Calculated properties

Compound	Space group	System	Functional	Remark	Result	measured
Sc6InN7	R-3m, rhombohedral	+3% (0001) biaxial strain	GGA-PBEsol	-	unit cell dimension a 3.284 Å; lattice parameter c 53.56 Å; density 4.807 g/cm³; ⟨dNN⟩ 2.277 Å; smallest first-neighbour distance of scandium 2.253 Å; largest Sc–ligand distance in the first coordination shell 2.285 Å	-
Ba2NbTiO6	P4/mmm, tetragonal	-	GGA-PBEsol	-	unit cell dimension a 4.038 Å; lattice parameter c 8.066 Å; density 6.458 g/cm³; ⟨dNN⟩ 2.174 Å; smallest first-neighbour distance of titanium 2.016 Å; largest Ti–ligand distance in the first coordination shell 2.019 Å	-
AlGaN2	P3m1	-1% biaxial strain in the (11-20) plane	r²SCAN	-	unit cell dimension a 3.125 Å; lattice parameter c 5.042 Å; density 4.817 g/cm³; ⟨dNN⟩ 1.895 Å; smallest first-neighbour distance of gallium 1.922 Å; largest Ga–ligand distance in the first coordination shell 1.949 Å	-
Zn3InGaO6	R3m, rhombohedral	-	GGA-PBE	-	unit cell dimension a 3.378 Å; lattice parameter c 42.36 Å; density 5.672 g/cm³; ⟨dNN⟩ 2.013 Å	-
Cu3Al	P4/mmm, tetragonal	uniaxial strain ∥ [001]: -3%	GGA-PBE	-	unit cell dimension a 3.728 Å; lattice parameter c 3.633 Å; density 7.157 g/cm³; ⟨dNN⟩ 2.603 Å; smallest first-neighbour distance of aluminum 2.603 Å; largest Al–ligand distance in the first coordination shell 2.636 Å	-
Ba4InNbO8	C2/m, monoclinic	+2% (100) biaxial strain	r²SCAN	-	unit cell dimension a 13.90 Å; b-axis lattice constant 4.226 Å; lattice parameter c 8.528 Å; density 6.170 g/cm³; ⟨dNN⟩ 2.219 Å; smallest first-neighbour distance of indium 2.113 Å	-
CrAl3O6	R3, rhombohedral	at 3 GPa	GGA-PBE	-	unit cell dimension a 4.853 Å; lattice parameter c 13.21 Å; density 4.234 g/cm³; ⟨dNN⟩ 1.881 Å; smallest first-neighbour distance of chromium 1.968 Å; largest Cr–ligand distance in the first coordination shell 2.017 Å	-
Al2TaNbO8	Cm	-2% biaxial strain in the (010) plane	GGA-PBE	-	unit cell dimension a 12.01 Å; b-axis lattice constant 3.852 Å; lattice parameter c 6.393 Å; density 5.373 g/cm³; ⟨dNN⟩ 1.856 Å; smallest first-neighbour distance of oxygen 1.790 Å	-
Pb4Ti2Sb2O13	Imm2, orthorhombic	+1.5% (100) biaxial strain	GGA-PBE	-	unit cell dimension a 7.357 Å; b-axis lattice constant 7.589 Å; lattice parameter c 10.75 Å; density 7.612 g/cm³; ⟨dNN⟩ 2.062 Å; smallest first-neighbour distance of lead 2.304 Å	-
Ta2O5	Cmmm	-2% uniaxial strain along [010]	GGA-PBE	-	unit cell dimension a 3.910 Å; b-axis lattice constant 12.88 Å; lattice parameter c 3.886 Å; density 7.500 g/cm³; ⟨dNN⟩ 1.942 Å; smallest first-neighbour distance of tantalum 1.897 Å	unstrained Ta2O5 (phase not stated): density 8.2 g/cm³ (given as specific gravity)
Hf2ZrTiO8	C222, orthorhombic	-	GGA-PBEsol	-	unit cell dimension a 5.557 Å; b-axis lattice constant 10.35 Å; lattice parameter c 5.566 Å; density 6.477 g/cm³; ⟨dNN⟩ 2.003 Å; smallest first-neighbour distance of titanium 1.952 Å	-
8H-SiC	P63mc	-	GGA-PBE	-	unit cell dimension a 3.095 Å; lattice parameter c 20.24 Å; density 3.171 g/cm³; ⟨dNN⟩ 1.895 Å	a = 3.079, c = 20.147 Å (8H1 (ccch stacking)); SiC (carborundum): density 3.17 g/cm³
CO2	Ima2, orthorhombic	-	GGA-PBEsol	-	unit cell dimension a 8.601 Å; b-axis lattice constant 6.394 Å; lattice parameter c 4.036 Å; density 2.634 g/cm³; ⟨dNN⟩ 1.386 Å; smallest first-neighbour distance of carbon 1.376 Å	CO2 (cubic, Pa-3): density 1.56 g/cm³ (194 K)
LuV4Fe4Al4	I4/mmm, tetragonal	-	GGA-PBE	-	unit cell dimension a 8.634 Å; lattice parameter c 4.894 Å	-
NaSbO2	P4mm, tetragonal	-	GGA-PBEsol	doubtful	unit cell dimension a 3.901 Å; lattice parameter c 3.913 Å	-
rock-salt ZrN	Fm-3m	-	GGA-PBEsol	-	unit cell dimension a 4.552 Å; density 7.413 g/cm³; ⟨dNN⟩ 2.276 Å	a = 4.619 Å (cubic), density 7.09 g/cm³ (fcc)
NiAl2	Immm, orthorhombic	-0.8% (001) biaxial strain	GGA-PBE	-	unit cell dimension a 3.134 Å; b-axis lattice constant 3.185 Å; lattice parameter c 8.066 Å; density 4.648 g/cm³; ⟨dNN⟩ 2.551 Å; smallest first-neighbour distance of nickel 2.570 Å	-
Sr2LuNi3O8	P4/mmm, tetragonal	-	PBE+U	-	unit cell dimension a 3.833 Å; lattice parameter c 11.39 Å	-
BaSrHfZrO6	R-3m, rhombohedral	uniaxial strain ∥ [1-100]: +2%	GGA-PBEsol	-	unit cell dimension a 5.943 Å; lattice parameter c 28.55 Å; density 6.824 g/cm³; ⟨dNN⟩ 2.242 Å; smallest first-neighbour distance of oxygen 2.063 Å; largest O–ligand distance in the first coordination shell 2.103 Å	-
VFeN2	P-4m2	-	GGA-PBEsol	-	unit cell dimension a 3.056 Å; lattice parameter c 4.208 Å; density 5.696 g/cm³; ⟨dNN⟩ 1.845 Å; smallest first-neighbour distance of nitrogen 1.834 Å; largest N–ligand distance in the first coordination shell 1.877 Å	-
Pb3Se2Te	C2/m, monoclinic	Immm ordering	GGA-PBE	-	unit cell dimension a 7.760 Å; b-axis lattice constant 13.41 Å; lattice parameter c 7.762 Å; density 7.923 g/cm³; ⟨dNN⟩ 3.113 Å	-
MgTe	P63mc, hexagonal	uniaxial strain ∥ [11-20]: +3%	GGA-PBEsol	-	unit cell dimension a 4.544 Å; lattice parameter c 14.73 Å; density 3.748 g/cm³; ⟨dNN⟩ 2.790 Å; smallest first-neighbour distance of magnesium 2.788 Å; largest Mg–ligand distance in the first coordination shell 2.807 Å	unstrained MgTe (wurtzite, P63mc): density 3.86 g/cm³ (calculated (X-ray) density)
Cu2ZnCrO4	C2221, orthorhombic	-	PBE+U	-	unit cell dimension a 8.068 Å; b-axis lattice constant 8.580 Å; lattice parameter c 6.439 Å	-
PdMnO2	P4/mmm	-	GGA-PBE	-	unit cell dimension a 3.144 Å; lattice parameter c 4.570 Å; density 7.107 g/cm³; ⟨dNN⟩ 2.223 Å	-